When the (10-10) surface of Mg-Y-Cu compound Mg3Y2Cu (space group P63/mmc, no. 194) (thickness t = 15.2 Å) is calculated with SG4 (remark: doubtful: it includes the strain energy of another functional's geometry), the surface energy γ is 1.02 J/m^2.
We ran PET-OMAD-S (machine-learned potential) on MgCuPI (space group Pmm2, no. 25) and found that its VRH shear modulus G is 11.86 GPa, its aggregate Young's modulus Y (VRH) is 32.66 GPa and its Poisson's ratio (Voigt–Reuss–Hill average) is 0.377.